We ran HISS on the (010) face of YIrGe (Pnma, #62) (thickness t = 4.3 Å) and found that its density of states within about 0.2 eV of the Fermi level is 0.572 states/eV per atom.
When the (11-20) surface of Ti4InBiN2 (P-6m2) (4.8 Å film) is calculated with HSE, the density of states within about 0.2 eV of the Fermi level is 0.400 states/eV per atom.
We ran r2SCAN+SOC on YAlSi (P-62m) and found that its density of states within about 0.2 eV of the Fermi level is 0.297 states/eV per atom.
We ran r2SCAN+D3(BJ)+SOC on IrRh₈ (I4/mmm, #139) and found that its density of states within about 0.2 eV of the Fermi level is 1.176 states/eV per atom.